At the MGGAC level, Au2AgIn (I-4m2) shows a density of states within about 0.2 eV of the Fermi level of 0.281 states/eV per atom and a mean Fermi velocity of 11.65 10⁵ m/s.

According to r2SCAN+rVV10, the (11-20) surface of CoCu2Al4 (R-3m) (6.9 Å film) has a density of states within about 0.2 eV of the Fermi level of 0.468 states/eV per atom, a spin polarisation near the Fermi level of -15.85 % and a largest spin moment on one atom of 1.668 μB.

According to DFT (PBEsol), a (11-20) slab of TaCrGaC (tantalum chromium gallium carbide) (P-3m1, No. 164) (d_slab = 6.0 Å) has a density of states within about 0.2 eV of the Fermi level of 0.699 states/eV per atom, a spin polarisation near the Fermi level of 19.97 % and a largest spin moment on one atom of 1.765 μB.

According to r2SCAN+SOC, a (110) slab of BaCa2Mg intermetallic (P4mm, No. 99) (d_slab = 11.6 Å) (remark: doubtful) has a density of states within about 0.2 eV of the Fermi level of 1.278 states/eV per atom.

At the r2SCAN meta-GGA level, a (110) slab of Fe5Sb4 (iron antimonide) (I4/m, No. 87) (d_slab = 13.1 Å) shows a density of states within about 0.2 eV of the Fermi level of 0.599 states/eV per atom, a spin polarisation near the Fermi level of -22.40 % and a largest spin moment on one atom of 2.654 μB.

At the HSE06 hybrid DFT level, a thin (100)-oriented layer of AuAg4In intermetallic (ca. 13 Å thick, in the ordered crystal's own setting, outermost Ag sites occupied by Cu) shows a density of states within about 0.2 eV of the Fermi level of 0.252 states/eV per atom.

At the DFT (PBEsol) level, Ir4Co5 (I4/mmm) shows a density of states within about 0.2 eV of the Fermi level of 1.406 states/eV per atom, a spin polarisation near the Fermi level of -5.66 % and a largest spin moment on one atom of 1.181 μB.

According to DFT (PBEsol), a (110) film of PdSn (about 10 Å thick) (remark: doubtful) has a density of states within about 0.2 eV of the Fermi level of 0.366 states/eV per atom.

According to vdW-DF-cx, delta-PtBi2 (remark: doubtful) has a density of states within about 0.2 eV of the Fermi level of 0.392 states/eV per atom.

At the r2SCAN meta-GGA level, Rh(0001) (R-3m, No. 166) (d_slab = 6.5 Å) shows a density of states within about 0.2 eV of the Fermi level of 1.559 states/eV per atom.

At the vdW-DF-cx level, a (101) slab of Sc3Ir2Ni intermetallic (P4/mmm, No. 123) (d_slab = 12.0 Å) shows a density of states within about 0.2 eV of the Fermi level of 0.418 states/eV per atom.

According to HSE06 hybrid DFT, the (010) surface of NbMoAl6 (C2/m) (7.7 Å film) has a density of states within about 0.2 eV of the Fermi level of 0.267 states/eV per atom, a spin polarisation near the Fermi level of -6.56 % and a largest spin moment on one atom of 0.061 μB.

According to HSE06 hybrid DFT, SrPt2CuGa (I-4m2) has a density of states within about 0.2 eV of the Fermi level of 0.325 states/eV per atom.

At the r2SCAN meta-GGA level, a (11-20) slab of Zr4AuGaN2 (zirconium gold gallium nitride) (P-6m2, No. 187) (d_slab = 6.5 Å) shows a density of states within about 0.2 eV of the Fermi level of 0.630 states/eV per atom.

According to OFR2, V4NiGa intermetallic (Cmmm, No. 65) has a density of states within about 0.2 eV of the Fermi level of 0.715 states/eV per atom.

According to HSE06 hybrid DFT, the (101) surface of Ti3Pd4 (I4/mmm) (9.6 Å film) has a density of states within about 0.2 eV of the Fermi level of 0.449 states/eV per atom.

According to r2SCAN meta-GGA, VMoMnFeAl(11-20) (R3m, No. 160) (d_slab = 4.1 Å) has a density of states within about 0.2 eV of the Fermi level of 1.090 states/eV per atom.

According to HSE03, the (110) surface of TiTaNbRu3 (P4mm) (6.5 Å film) (remark: doubtful) has a density of states within about 0.2 eV of the Fermi level of 0.600 states/eV per atom.

At the HISS level, a (11-20) slab of TaNbInC (tantalum niobium indium carbide) (P-6m2, No. 187) (d_slab = 6.3 Å) shows a density of states within about 0.2 eV of the Fermi level of 0.370 states/eV per atom.

At the DFT (PBEsol) level, a thin (110)-oriented layer of Fe4CoAl intermetallic (ca. 8 Å thick, outermost aluminum exchanged for indium) shows a density of states within about 0.2 eV of the Fermi level of 0.827 states/eV per atom, a spin polarisation near the Fermi level of -38.13 % and a largest spin moment on one atom of 2.690 μB.

According to HSE06 hybrid DFT, a (10-10) slab of Hf5In intermetallic (P-62m, No. 189) (d_slab = 14.1 Å) has a density of states within about 0.2 eV of the Fermi level of 0.635 states/eV per atom.

At the DFT (PBEsol) level, the (110) surface of FeCo5Ga4 (P4/mmm) (4.0 Å film) shows a density of states within about 0.2 eV of the Fermi level of 1.369 states/eV per atom, a spin polarisation near the Fermi level of -60.62 % and a largest spin moment on one atom of 2.729 μB.

According to r2SCAN+SOC, the (100) surface of WPd2 (Immm) (5.5 Å film) has a density of states within about 0.2 eV of the Fermi level of 0.494 states/eV per atom.

According to r2SCAN meta-GGA, a (001) slab of Y2Nb2C3 (yttrium niobium carbide) (C2/m, No. 12) (d_slab = 10.9 Å) has a density of states within about 0.2 eV of the Fermi level of 0.411 states/eV per atom.